{"compound": "LiCuGa2", "space_group": "Fm-3m, #225", "method": "r2SCAN+rVV10", "width of the photon-energy range with indefinite permittivity [eV]": 0.00, "metric chroma (C*)": 4, "CIELAB lightness": 90, "a*": -2, "b* value": -3, "minimum principal-axis plasma energy ħω_p,min [eV]": 8.03}
{"compound": "KMgAlP2", "space_group": "P3m1, #156", "method": "HSE06", "formation energy [eV atom⁻¹]": -0.72}